Formula	Symmetry	System	Method	Remark	Result
TiSi5O12	P2, No. 3	interstitial H atom	the study of a defect (r2SCAN, against HSE06's band edges)	-	formation energy of the defect with the Fermi level at mid-gap, under growth conditions that favour it 0.91 eV
Y5Rh2Te2	Cmce, No. 64	-	r2SCAN+rVV10	-	shear modulus of elasticity 27 GPa; E 73 GPa
FeB-type HfSi	Pnma, No. 62	(210) surface plane	the study of adsorption in HSE06 (starting from r2SCAN's structures)	-	energy of hydrogen adsorption with the Heyd–Scuseria–Ernzerhof (HSE06) functional -0.16 eV; HSE06 adsorption energy of OH -1.10 eV; ΔE_ads(H) − ΔE_ads(OH) (HSE06) 0.95 eV
HgInP2	P-4m2	-	r2SCAN+rVV10	-	calculated band-gap energy 0.00 eV
TiGe2O6	P42/mnm, No. 136	-	r2SCAN+rVV10	-	average volume per atom 9.7 Å^3/atom
Ra3Ga3NbSi2O14	P321, No. 150	-	r2SCAN	-	shear modulus of elasticity 46 GPa; E 119 GPa
TaMoS4	Pbcm, No. 57	(001) surface plane	r2SCAN	-	surface energy per unit area 0.04 J/m²
BiSbO2S	P-1, No. 2	-	r2SCAN+D4	-	average volume per atom 19.4 Å^3/atom
KAgS	P4/nmm	-	HSE06	-	calculated lowest direct bandgap 1.75 eV; calculated fundamental gap including spin–orbit effects 1.74 eV
Pr3Sm2Ge3	P4/m, No. 83	-	r2SCAN	-	mass density 7.11 g/cm³; decomposition energy (negative if stable) 50 meV atom⁻¹; density of states at the Fermi energy 0.72 per eV per atom
Ba11Ca6MgB12N24	Cm, No. 8	-	r2SCAN+rVV10	-	formation enthalpy -1.32 eV per atom
Ca2MgSnTe4	R-3m, No. 166	-	HSE06	-	calculated band-gap energy 1.81 eV
Y5As4Te	Immm	(105) surface	r2SCAN+rVV10	-	E_vac − EF 3.40 eV
CsScHf3N5	R3m, No. 160	-	r2SCAN+rVV10	-	formation enthalpy -1.79 eV per atom
Be8Ge8BiP15	P1, No. 1	(1-20) surface plane	r2SCAN	may be polar	surface energy per unit area 1.06 J/m²
Li3LaAs2	Pmn21, No. 31	(111) surface plane	r2SCAN	-	surface energy per unit area 0.69 J/m²
NaAgAl2(CO3)2(OH)4	C2/m, No. 12	-	r2SCAN+rVV10	-	formation enthalpy -1.83 eV per atom
NaAgBeSiS4	I-4, No. 82	(101) surface plane	r2SCAN	-	surface energy per unit area 0.44 J/m²
Ca2V3O8	C2/m, No. 12	(111) surface plane	r2SCAN	-	surface energy per unit area 0.84 J/m²
Ca2HfN2	R-3m, No. 166	-	r2SCAN+rVV10	-	mass density 5.65 g/cm³; decomposition energy (negative if stable) 88 meV atom⁻¹; crystal binding energy relative to isolated atoms 5.57 eV per atom; density of states at the Fermi energy 0.31 per eV per atom
Zr4Si3As4Te	Pmm2, No. 25	-	r2SCAN	-	average volume per atom 19.1 Å^3/atom
MgSc4Al6O16	C2, No. 5	-	r2SCAN	-	average volume per atom 10.6 Å^3/atom
Ta4C3	R3m, No. 160	-	r2SCAN	-	mass density 14.67 g/cm³; decomposition energy (negative if stable) 59 meV atom⁻¹; crystal binding energy relative to isolated atoms 8.47 eV per atom; density of states at the Fermi energy 0.19 per eV per atom
LiMg14InSeS15	Amm2, No. 38	-	HSE06	-	calculated fundamental gap including spin–orbit effects 2.79 eV; mass density 2.97 g/cm³; decomposition energy (negative if stable) 25 meV atom⁻¹